Relaxed structures from a DFT study of one B atom on free-standing pristine monolayer 1H-WS2

They can include metastable forms, forms that only their symmetry keeps from distorting, and reference structures, such as a clean host or a free molecule. Many lattices were held, and may come from another functional. Learned potentials proposed many of the starting structures, and made any amorphous part.

A sheet (1 B, 54 S and 27 W atoms, net moment 1 μB), relaxed in r2SCAN+rVV10:
82
Lattice="14.2861 8.2481 0 -14.2861 8.2481 0 0 0 17" pbc="T T F"
S -1.587 1.012 6.704
S 0.084 14.617 6.699
S 1.615 0.934 6.787
S -6.351 3.666 6.827
S -3.187 3.665 6.816
S 0.015 3.672 6.807
S 3.191 3.681 6.819
S 6.368 3.677 6.836
S -11.097 6.427 6.806
S -7.929 6.419 6.827
S -4.763 6.416 6.83
S -1.588 6.411 6.825
S 1.593 6.418 6.825
S 4.772 6.422 6.833
S 7.955 6.425 6.848
S 11.072 6.394 6.774
S 9.513 9.145 6.831
S -9.503 9.172 6.819
S -6.339 9.17 6.835
S -3.177 9.164 6.831
S -0.003 9.162 6.824
S 3.176 9.163 6.827
S 6.349 9.164 6.832
S -4.746 11.925 6.848
S -1.613 11.914 6.827
S 1.58 11.904 6.812
S 4.76 11.917 6.824
W 12.747 7.358 8.086
W 0.021 1.816 8.336
W -12.704 7.361 8.332
W -0.025 12.834 8.349
W 3.191 1.843 8.369
W -7.939 4.586 8.386
W -4.764 4.581 8.387
W -1.585 4.568 8.374
W 1.593 4.582 8.38
W 4.772 4.588 8.391
W 7.949 4.59 8.404
W -9.521 7.338 8.381
W -6.346 7.334 8.393
W -3.173 7.327 8.389
W 0.001 7.328 8.384
W 3.177 7.333 8.39
W 6.353 7.338 8.398
W 9.552 7.32 8.414
W -7.927 10.087 8.391
W -4.755 10.082 8.399
W -1.589 10.077 8.386
W 1.584 10.08 8.382
W 4.759 10.085 8.388
W 7.933 10.083 8.39
W 11.104 10.06 8.355
W 3.163 12.84 8.372
W -3.172 12.861 8.413
S 1.602 0.925 9.916
S -3.169 3.644 9.927
S 0 3.636 9.923
S -6.353 3.669 9.948
S 3.18 3.667 9.941
S -11.138 6.431 9.92
S -7.941 6.418 9.947
S -4.759 6.412 9.95
S -1.584 6.399 9.941
S 1.586 6.411 9.945
S -9.521 9.17 9.942
S 0.001 9.161 9.945
S 3.171 9.17 9.947
S 9.523 9.174 9.949
S -1.581 11.909 9.946
S 1.569 11.93 9.922
S 4.748 11.926 9.94
S 6.355 3.67 9.956
S 4.763 6.419 9.954
S 7.937 6.422 9.962
S 12.689 9.118 10.004
S -6.346 9.165 9.955
S -3.167 9.158 9.953
S 6.346 9.175 9.954
S -4.756 11.912 9.962
S -0.051 14.682 9.988
B 12.544 7.248 10.2
S 10.969 6.333 10.301

A sheet (1 B, 54 S and 27 W atoms, net moment 1 μB), relaxed in r2SCAN+rVV10:
82
Lattice="14.2861 8.2481 0 -14.2861 8.2481 0 0 0 17" pbc="T T F"
S 0.209 14.563 6.698
S -1.59 1.045 6.812
S 11.023 6.388 6.817
S 1.615 0.96 6.884
S -6.328 3.677 6.94
S -3.168 3.675 6.941
S 0.02 3.678 6.928
S 3.199 3.688 6.926
S 6.377 3.684 6.936
S -11.044 6.427 6.889
S -7.9 6.426 6.93
S -4.741 6.423 6.94
S -1.571 6.417 6.936
S 1.608 6.421 6.935
S 4.785 6.426 6.939
S 7.953 6.438 6.941
S -9.488 9.181 6.919
S -6.324 9.177 6.935
S -3.162 9.166 6.928
S 0.022 9.16 6.921
S 3.203 9.161 6.93
S 6.369 9.173 6.94
S 9.533 9.18 6.947
S -4.743 11.924 6.929
S -1.593 11.902 6.888
S 1.629 11.883 6.891
S 4.794 11.917 6.924
W -1.477 15.544 7.987
W -12.669 7.362 8.394
W 0.008 12.823 8.396
W -3.16 1.839 8.497
W 0.003 1.827 8.468
W -7.918 4.595 8.493
W -4.745 4.594 8.504
W -1.57 4.582 8.495
W 1.605 4.587 8.492
W 4.785 4.593 8.495
W 7.965 4.6 8.495
W -9.494 7.346 8.477
W -6.326 7.345 8.498
W -3.154 7.34 8.496
W 0.018 7.337 8.491
W 3.194 7.338 8.498
W 6.367 7.344 8.504
W 9.546 7.348 8.5
W -11.087 10.093 8.469
W -7.912 10.096 8.491
W -4.738 10.096 8.493
W -1.567 10.088 8.472
W 1.609 10.081 8.478
W 4.779 10.091 8.494
W 7.948 10.097 8.503
W 3.193 12.842 8.46
W -3.15 12.864 8.471
S -0.075 14.729 9.899
S 0.019 3.653 10.043
S 3.194 3.664 10.047
S -11.123 6.438 10
S -12.681 9.161 10.004
S -9.508 9.176 10.04
S -3.146 9.181 10.048
S 0.017 9.178 10.042
S -4.723 11.936 10.045
S -1.556 11.935 10.007
S 1.582 11.946 10.001
S 4.765 11.935 10.043
S -6.338 3.682 10.063
S -3.158 3.675 10.058
S -7.922 6.43 10.052
S -4.741 6.43 10.061
S -1.566 6.419 10.055
S 1.603 6.419 10.054
S 4.779 6.421 10.06
S 7.956 6.429 10.059
B 12.522 7.448 10.063
S -6.327 9.182 10.054
S 3.189 9.178 10.053
S 6.361 9.18 10.063
S 9.534 9.181 10.056
S -7.911 11.926 10.054
S -1.586 1.024 10.291
S 11.031 6.389 10.302

A sheet (1 B, 54 S and 27 W atoms, net moment 1 μB), relaxed in r2SCAN+rVV10:
82
Lattice="14.2861 8.2481 0 -14.2861 8.2481 0 0 0 17" pbc="T T F"
S 0 3.638 6.813
S -3.178 3.667 6.792
S 3.175 3.665 6.796
S 6.352 3.667 6.798
S -7.945 6.419 6.803
S -4.762 6.416 6.797
S -1.585 6.407 6.8
S 1.583 6.406 6.801
S 4.76 6.415 6.799
S 7.943 6.419 6.804
S -12.705 9.147 6.818
S 12.698 9.149 6.81
S -9.532 9.169 6.8
S -6.351 9.167 6.798
S -3.17 9.168 6.8
S -0.001 9.166 6.803
S 3.167 9.167 6.8
S 6.348 9.166 6.798
S 9.527 9.168 6.797
S -4.757 11.919 6.805
S -1.579 11.927 6.808
S 1.575 11.927 6.808
S 4.754 11.918 6.804
S 7.932 11.915 6.796
S -3.161 14.669 6.825
S 3.16 14.668 6.825
S 0 14.715 6.864
W -3.171 1.837 8.338
W 3.166 1.837 8.344
W -0.008 1.761 8.373
W -7.937 4.583 8.36
W -4.766 4.58 8.356
W -1.6 4.571 8.359
W 1.598 4.571 8.361
W 4.763 4.58 8.359
W 7.936 4.583 8.361
W -9.528 7.337 8.37
W -6.35 7.333 8.357
W -3.172 7.331 8.357
W -0.001 7.328 8.361
W 3.169 7.331 8.359
W 6.348 7.333 8.358
W 9.526 7.338 8.369
W -12.675 7.356 8.426
W 12.676 7.363 8.422
W -7.939 10.083 8.36
W -4.762 10.081 8.359
W -1.585 10.086 8.364
W 1.583 10.086 8.364
W 4.76 10.08 8.359
W 7.936 10.083 8.358
W -3.171 12.827 8.373
W -0.002 12.849 8.359
W 3.169 12.827 8.373
S -0.002 3.634 9.905
S -6.351 3.667 9.918
S -3.181 3.662 9.919
S 3.178 3.663 9.923
S 6.349 3.667 9.92
S -11.079 6.395 9.944
S -7.932 6.418 9.92
S -4.761 6.416 9.916
S -1.589 6.407 9.918
S 1.585 6.407 9.919
S 4.759 6.417 9.918
S 7.931 6.419 9.921
S 11.08 6.399 9.941
S -9.531 9.173 9.921
S -6.351 9.164 9.918
S -3.175 9.164 9.92
S -0.002 9.161 9.921
S 3.172 9.164 9.921
S 6.349 9.164 9.918
S 9.53 9.175 9.919
S -4.767 11.909 9.923
S -1.581 11.919 9.93
S 1.578 11.919 9.929
S 4.765 11.908 9.923
B 0.003 0.084 10.133
S -12.642 9.114 10.208
S 12.649 9.119 10.201
S 0.001 14.685 10.153

A sheet (1 B, 54 S and 27 W atoms, net moment 1 μB), relaxed in r2SCAN+rVV10:
82
Lattice="14.2861 8.2481 0 -14.2861 8.2481 0 0 0 17" pbc="T T F"
S 10.955 6.325 6.84
S 0.022 3.719 6.927
S 6.329 3.655 6.932
S -11.056 6.409 6.927
S 4.735 6.432 6.935
S 7.873 6.402 6.931
S -6.349 9.133 6.935
S -3.167 9.156 6.945
S 6.346 9.176 6.945
S -4.807 11.866 6.931
S 1.643 0.949 6.993
S -3.151 3.64 6.972
S -6.33 3.655 6.96
S 3.179 3.69 6.952
S -7.911 6.399 6.95
S -4.74 6.393 6.951
S -1.579 6.417 6.96
S 1.586 6.447 6.95
S 12.728 9.131 7.042
S -9.502 9.157 6.952
S 0 9.187 6.96
S 3.166 9.196 6.95
S 9.529 9.156 6.964
S -1.594 11.923 6.964
S 1.576 11.949 6.972
S 4.768 11.921 6.96
S -0.016 14.706 7.041
W 3.233 1.867 8.523
W -7.918 4.575 8.517
W -4.741 4.569 8.522
W -1.561 4.588 8.527
W 1.594 4.624 8.52
W 4.761 4.601 8.5
W 7.902 4.563 8.492
W 12.363 7.139 8.53
W -9.486 7.317 8.52
W -6.329 7.312 8.507
W -3.168 7.331 8.512
W 6.315 7.337 8.498
W 9.457 7.281 8.501
W 0.002 7.352 8.516
W 3.168 7.361 8.507
W -4.775 10.049 8.498
W -7.922 10.071 8.5
W -1.598 10.088 8.515
W 1.587 10.107 8.521
W 4.764 10.088 8.511
W 7.937 10.069 8.516
W 11.118 10.058 8.528
W -3.252 12.798 8.501
W -0.017 12.848 8.528
W 3.192 12.852 8.527
W 0.07 1.997 8.567
W -12.524 7.311 8.567
B 14.071 8.127 8.968
S 1.719 0.993 10.126
S -3.155 3.65 10.083
S 3.199 3.708 10.074
S 6.337 3.659 10.059
S 0.027 3.767 10.144
S -11.012 6.389 10.144
S -7.898 6.402 10.078
S -4.743 6.405 10.075
S -1.584 6.432 10.076
S 4.745 6.43 10.065
S 7.867 6.393 10.058
S 1.595 6.457 10.077
S -6.346 9.143 10.065
S 9.513 9.133 10.07
S 12.725 9.119 10.09
S -9.476 9.165 10.074
S -3.181 9.162 10.069
S -0.004 9.185 10.076
S 3.175 9.187 10.074
S 6.343 9.161 10.07
S -4.817 11.865 10.058
S -1.621 11.92 10.07
S 1.583 11.94 10.082
S 4.777 11.91 10.076
S 7.952 11.901 10.076
S -0.028 14.708 10.09
S 10.909 6.298 10.16

A sheet (1 B, 54 S and 27 W atoms, net moment 1 μB), relaxed in r2SCAN+rVV10:
82
Lattice="14.2861 8.2481 0 -14.2861 8.2481 0 0 0 17" pbc="T T F"
S -6.333 3.656 6.938
S -3.175 3.67 6.941
S -0.001 3.704 6.903
S 3.173 3.669 6.941
S 6.331 3.656 6.938
S -10.945 6.356 6.859
S -7.866 6.397 6.932
S -4.73 6.415 6.935
S -1.58 6.426 6.939
S 1.579 6.425 6.939
S 4.729 6.414 6.935
S 7.864 6.397 6.933
S 10.942 6.355 6.86
S -12.634 9.176 6.95
S -9.486 9.153 6.941
S -6.336 9.154 6.935
S -3.166 9.174 6.938
S -0.001 9.188 6.944
S 3.164 9.174 6.938
S 6.335 9.154 6.935
S 9.485 9.153 6.941
S -4.797 11.89 6.939
S -1.597 11.945 6.946
S 1.594 11.945 6.946
S 4.795 11.891 6.939
S 12.633 9.176 6.95
S -0.002 14.752 7.014
W -0.001 1.935 8.5
W -7.904 4.57 8.499
W -4.75 4.585 8.5
W -1.576 4.59 8.5
W 1.575 4.59 8.5
W 4.749 4.585 8.5
W 7.902 4.57 8.5
W -12.387 7.226 8.5
W 12.383 7.226 8.5
W -9.439 7.301 8.5
W -6.308 7.324 8.5
W -3.159 7.341 8.5
W -0.001 7.347 8.5
W 3.158 7.341 8.5
W 6.306 7.324 8.5
W 9.437 7.3 8.5
W -11.067 10.086 8.5
W -7.919 10.071 8.5
W -4.765 10.068 8.5
W -1.592 10.105 8.5
W 1.59 10.105 8.499
W 4.763 10.068 8.499
W 7.918 10.071 8.499
W 11.066 10.086 8.5
W -3.235 12.832 8.5
W 3.232 12.833 8.499
W -0.001 12.856 8.5
B -0.002 16.199 8.502
S -0.002 14.752 9.986
S -6.333 3.655 10.062
S -3.175 3.67 10.059
S -0.001 3.704 10.098
S 3.174 3.669 10.059
S 6.331 3.656 10.062
S -10.945 6.355 10.14
S -7.866 6.397 10.067
S -4.73 6.414 10.065
S -1.58 6.426 10.061
S 1.579 6.426 10.061
S 4.729 6.414 10.065
S 7.863 6.397 10.067
S 10.942 6.355 10.141
S -12.634 9.176 10.05
S -9.486 9.153 10.059
S -6.336 9.154 10.065
S -3.166 9.174 10.061
S -0.001 9.188 10.056
S 3.164 9.175 10.061
S 6.334 9.154 10.064
S 9.484 9.153 10.058
S 12.632 9.176 10.051
S -4.797 11.89 10.061
S -1.596 11.945 10.054
S 1.595 11.945 10.053
S 4.795 11.891 10.06

A sheet (1 B, 54 S and 27 W atoms, net moment 1 μB), relaxed in r2SCAN+rVV10:
82
Lattice="14.2861 8.2481 0 -14.2861 8.2481 0 0 0 17" pbc="T T F"
S -1.59 0.936 6.33
S 1.588 0.937 6.329
S -0.001 3.684 6.35
S -6.355 3.673 6.367
S -3.179 3.677 6.355
S 3.178 3.677 6.356
S 6.353 3.673 6.367
S -7.937 6.419 6.369
S -4.764 6.425 6.366
S -1.587 6.431 6.367
S 1.586 6.431 6.367
S 4.763 6.425 6.367
S 7.935 6.42 6.371
S -9.521 9.167 6.362
S -6.346 9.174 6.373
S -3.171 9.181 6.386
S -0.001 9.184 6.392
S 3.169 9.18 6.386
S 6.344 9.173 6.373
S 9.52 9.167 6.363
S -4.75 11.924 6.389
S 4.748 11.923 6.388
S -3.181 14.647 6.372
S -0.001 14.618 6.41
S 3.179 14.647 6.371
S -1.543 11.95 6.472
S 1.541 11.949 6.472
W -3.172 1.841 7.912
W -0.001 1.841 7.898
W 3.17 1.841 7.912
W -7.935 4.59 7.934
W -4.762 4.588 7.923
W -1.589 4.59 7.916
W 1.588 4.59 7.916
W 4.761 4.588 7.923
W 7.933 4.59 7.935
W -9.526 7.338 7.927
W -6.351 7.337 7.93
W -3.178 7.334 7.931
W -0.001 7.336 7.936
W 3.176 7.334 7.932
W 6.349 7.337 7.931
W 9.525 7.338 7.928
W -12.703 7.366 7.895
W 12.701 7.366 7.896
W -7.94 10.087 7.926
W -4.767 10.088 7.943
W 4.766 10.088 7.943
W 7.938 10.088 7.926
W -1.59 10.069 7.965
W 1.589 10.069 7.965
W -3.184 12.841 7.973
W 3.182 12.841 7.972
W -0.001 12.864 8.116
B -0.001 14.934 9.296
S -1.574 0.925 9.472
S 1.573 0.925 9.472
S -6.343 3.672 9.487
S -3.171 3.669 9.477
S -0.001 3.666 9.469
S 3.169 3.668 9.478
S 6.341 3.671 9.488
S -11.132 6.45 9.491
S -7.94 6.426 9.491
S -4.766 6.415 9.488
S -1.591 6.41 9.488
S 1.589 6.41 9.488
S 4.764 6.415 9.489
S 7.938 6.426 9.492
S 11.131 6.45 9.493
S -3.194 9.15 9.505
S -0.001 9.146 9.522
S 3.192 9.15 9.505
S -9.533 9.175 9.481
S -6.361 9.167 9.493
S 6.358 9.168 9.493
S 9.531 9.176 9.481
S -4.786 11.919 9.512
S 4.784 11.919 9.511
S -1.665 11.858 9.552
S 1.664 11.858 9.551
S -0.001 13.96 10.671

A sheet (1 B, 54 S and 27 W atoms, net moment 1 μB), relaxed in r2SCAN+rVV10:
82
Lattice="14.2861 8.2481 0 -14.2861 8.2481 0 0 0 17" pbc="T T F"
S -1.548 1.12 6.906
S 3.163 3.64 6.939
S 0.02 3.759 6.927
S -3.151 3.873 6.865
S 7.764 6.29 6.865
S -7.897 6.383 6.94
S 1.6 6.437 6.935
S 4.724 6.382 6.936
S -4.753 6.465 6.938
S -1.558 6.503 6.931
S -9.527 9.122 6.935
S -6.357 9.149 6.934
S 3.228 9.148 6.936
S 6.412 9.136 6.945
S -3.156 9.189 6.942
S 0.041 9.187 6.936
S -7.993 11.845 6.93
S -4.808 11.864 6.937
S -1.579 11.911 6.94
S 1.659 11.868 6.933
S 4.827 11.876 6.941
S 7.993 11.876 6.946
S -3.35 14.539 6.89
S 3.26 14.61 6.927
S 9.685 9.077 7.021
S -12.707 9.151 6.959
S 0.11 14.619 6.966
W 0.045 1.96 8.498
W -3.082 2.188 8.498
W -7.879 4.549 8.502
W 4.735 4.546 8.501
W -4.74 4.644 8.502
W 1.6 4.612 8.501
W -1.568 4.697 8.501
W 9.256 7.075 8.498
W -12.576 7.273 8.499
W -9.482 7.294 8.502
W -6.339 7.336 8.503
W 3.18 7.326 8.502
W 6.306 7.283 8.501
W -3.157 7.374 8.502
W 0.03 7.374 8.502
W 11.624 7.938 8.495
W -7.956 10.034 8.502
W 4.821 10.048 8.502
W 8.011 10.039 8.5
W -11.106 10.05 8.5
W -4.778 10.062 8.502
W -1.551 10.092 8.501
W 1.647 10.058 8.502
W -3.209 12.743 8.498
W -6.435 12.759 8.5
W 0.078 12.761 8.499
W 3.242 12.789 8.501
B -0.871 14.947 8.497
S 9.687 9.076 9.976
S -12.708 9.151 10.04
S 0.107 14.621 10.03
S -1.548 1.117 10.087
S 3.163 3.639 10.062
S 0.02 3.756 10.073
S -3.15 3.87 10.135
S 7.766 6.29 10.135
S -7.897 6.382 10.065
S 1.6 6.436 10.068
S 4.725 6.382 10.066
S -4.752 6.464 10.067
S -1.558 6.501 10.073
S -9.528 9.123 10.067
S 3.228 9.148 10.068
S 6.414 9.135 10.058
S -6.357 9.15 10.07
S -3.156 9.19 10.061
S 0.041 9.188 10.068
S -7.992 11.846 10.071
S -4.806 11.867 10.063
S -1.58 11.913 10.058
S 1.658 11.869 10.069
S 4.826 11.876 10.063
S 7.994 11.875 10.058
S -3.348 14.541 10.103
S 3.258 14.611 10.075
